DFT results

| crystal | space group | case | functional | remark | result |
|---|---|---|---|---|---|
| CdZnSSe | Pmm2 | pressure: 1.5 GPa | PBE+D3(BJ) | - | volume 23.4 Å³ per atom |
| HgZn₃S₄ | P3m1 | biaxially strained by +1.5% in the (0001) plane | Stillinger-Weber (force field) | - | volume 21.4 Å³ per atom |
| TiSi₃O₈ | Cmmm | biaxially strained by -1.6% in the (100) plane | PET-OMAD-S (machine-learned potential) | - | volume 8.3 Å³ per atom |
| β-quartz silica | - | - | rigid-ion Morse (force field) | doubtful | energy relative to the C2/c structure 29.69 meV/atom |